Within DFT-LDA, PdAg3Au3In5 (P3m1, no. 156) is found to have a density of electronic states g(E) within roughly 0.4 eV on either side of the Fermi level of 0.391 states/eV per atom. Within OFR2, HfZrTi2Pd4Cu4Ga4 (I-42m, no. 121) (at 7.5 gigapascals) is found to have a density of electronic states g(E) within roughly 0.4 eV on either side of the Fermi level of 0.414 states/eV per atom. Within r2SCAN meta-GGA, Ta2MoSi2C5 (P3m1, no. 156) (ordered, space group P3m1, 0% unlike pairs) is found to have a density of electronic states g(E) within roughly 0.4 eV on either side of the Fermi level of 0.344 states/eV per atom and a total energy with respect to the P3m1 configuration with 43% unlike-atom pairs of -98.37 meV atom⁻¹. Ni9AlSn2 (P4/mmm, no. 123) was studied in DFT (PBEsol), where its density of electronic states g(E) within roughly 0.4 eV on either side of the Fermi level equals 0.966 states/eV per atom. Within r2SCAN meta-GGA, HfZr5C3N3 (Cm) (-3.6% biaxial strain in the (001) plane) is found to have a density of electronic states g(E) within roughly 0.4 eV on either side of the Fermi level of 0.270 states/eV per atom, a total energy per atom referenced to zero strain of 54.30 meV atom⁻¹ and a mean in-plane stress (negative in compression) of -20.57 GPa. CoNi4Si10 (C2/m, no. 12) was studied in r²SCAN+rVV10, where its density of electronic states g(E) within roughly 0.4 eV on either side of the Fermi level equals 0.200 states/eV per atom. Within BEEF-vdW, HfMn2Ga5 (I4/mmm) (spins alternating (100) planes) is found to have a density of electronic states g(E) within roughly 0.4 eV on either side of the Fermi level of 0.652 states/eV per atom and a max. atomic spin moment m_s of 2.963 μ_B. Ir6Al5Si (Cmmm, no. 65) (in the unit cell of Co6Al5Si) was studied in HSEsol, where its density of electronic states g(E) within roughly 0.4 eV on either side of the Fermi level equals 0.359 states/eV per atom. Within mBEEF, Ti2Fe2Ir4CoNi3Ga4 (Fmm2, no. 42) is found to have a density of electronic states g(E) within roughly 0.4 eV on either side of the Fermi level of 0.445 states/eV per atom, a spin polarisation near the Fermi level of -2.14 % and a max. atomic spin moment m_s of 2.931 μ_B. Ag2Zn5Al (Pbam, no. 55) was studied in LAK, where its density of electronic states g(E) within roughly 0.4 eV on either side of the Fermi level equals 0.290 states/eV per atom. Within DFT (PBEsol), Cu10AlIn (P-62m, no. 189) ((0001)-plane biaxial strain: +2%) is found to have a density of electronic states g(E) within roughly 0.4 eV on either side of the Fermi level of 0.292 states/eV per atom, a total energy per atom referenced to zero strain of 7.625 meV atom⁻¹ and a mean in-plane stress (negative in compression) of 5.045 GPa. Fe3Au8 (C2/m) was studied in AM05, where its density of electronic states g(E) within roughly 0.4 eV on either side of the Fermi level equals 0.913 states/eV per atom, its spin polarisation near the Fermi level equals -69.25 % and its max. atomic spin moment m_s equals 3.127 μ_B. iridium(IV) oxide (IrO2) (Pa-3, no. 205) (at 20 gigapascals) was studied in r2SCAN meta-GGA, where its density of electronic states g(E) within roughly 0.4 eV on either side of the Fermi level equals 0.593 states/eV per atom. Ru2VO6 (Cmmm, no. 65) was studied in DFT-LDA, where its density of electronic states g(E) within roughly 0.4 eV on either side of the Fermi level equals 0.561 states/eV per atom. Ba3Bi2Se7 (I4/mmm, no. 139) was studied in mBEEF, where its density of electronic states g(E) within roughly 0.4 eV on either side of the Fermi level equals 0.485 states/eV per atom. Mg3WPt12 (P4/mmm, no. 123) was studied in TM, where its density of electronic states g(E) within roughly 0.4 eV on either side of the Fermi level equals 0.671 states/eV per atom. Nb2V2Pt (Cm, no. 8) was studied in DFT-LDA, where its density of electronic states g(E) within roughly 0.4 eV on either side of the Fermi level equals 1.171 states/eV per atom. MnNi2As (P4/mmm, no. 123) ((001)-plane biaxial strain: -0.8%) was studied in r2SCAN meta-GGA, where its density of electronic states g(E) within roughly 0.4 eV on either side of the Fermi level equals 0.564 states/eV per atom, its spin polarisation near the Fermi level equals -18.88 % and its max. atomic spin moment m_s equals 3.676 μ_B. ScSb2 (P4/nmm, no. 129) was studied in AM05, where its density of electronic states g(E) within roughly 0.4 eV on either side of the Fermi level equals 0.574 states/eV per atom. Within DFT (PBEsol), CoPtO4 (I41md, no. 109) (ferromagnetic (001) sheets with alternating magnetization) is found to have a density of electronic states g(E) within roughly 0.4 eV on either side of the Fermi level of 0.761 states/eV per atom, a max. atomic spin moment m_s of 0.000 μ_B and an energy difference ΔE relative to the calculation started from ferromagnetic (FM) order of 40.36 meV per Co atom. Co2AlInO8 (P-1, no. 2) was studied in r2SCAN meta-GGA, where its density of electronic states g(E) within roughly 0.4 eV on either side of the Fermi level equals 0.346 states/eV per atom, its spin polarisation near the Fermi level equals -96.61 % and its max. atomic spin moment m_s equals 0.867 μ_B. Within DFT (PBEsol), Ni2SSe (P-4m2) is found to have a density of electronic states g(E) within roughly 0.4 eV on either side of the Fermi level of 0.683 states/eV per atom. Within r2SCAN meta-GGA, BaAu2 (Imma) (on the lattice of BaHg2) is found to have a density of electronic states g(E) within roughly 0.4 eV on either side of the Fermi level of 0.313 states/eV per atom, a G_Hill of 13.19 GPa, a VRH Young's modulus of 33.71 GPa, a ν (Hill average) of 0.278, an isotropic aggregate V_P of 2.143 km/s and an isotropic aggregate V_S of 1.188 km/s. Ba4TiRuO8 (Cmmm) was studied in DFT (PBEsol), where its density of electronic states g(E) within roughly 0.4 eV on either side of the Fermi level equals 0.268 states/eV per atom, its spin polarisation near the Fermi level equals -88.90 % and its max. atomic spin moment m_s equals 1.308 μ_B.